HfO2(-111) (monoclinic, hydroxylated, 2.3 terminal OH nm⁻² + 2.3 bridging OH nm⁻²), surface Hf atom (bonded to 7 O; 1.8 Å below the adsorbate-free surface's top heavy atom) beside reacted HCOOH (split into CHO2 (on Hf) and H (on O)), θ = 0.76 nm⁻² / r²SCAN on r²SCAN+rVV10 geometries (remark: other products may be lower) / ground-state Bader charge of Hf: 2.67 e / Bader charge on core-ionised Hf, counting the hole's positive charge: 2.81 e
a-SiO2 (4.1 OH/nm²), Hf atom (in C7H11HfN; bonded to N and 5 C, and to 2 O of the surface) of the adsorbed product of the step O-H* + O-Hf(C5H5)(NMe2)2* → (O)2Hf(C5H5)(NMe2)* + HNMe2 (earlier: HfCp(NMe2)3 binds at O-H and loses NMe2 as HNMe2), θ = 0.69 nm⁻² / r²SCAN on r²SCAN+rVV10 geometries (remark: one small patch, and a learned potential made the glass; the surface is metastable, as it has a lower form; the product may have lower forms) / ground-state Bader charge of Hf: 2.42 e / Bader charge on core-ionised Hf, counting the hole's positive charge: 2.42 e / change in adsorbate Bader electron population from the ground state to the core-hole state (overestimates electron transfer): 0.35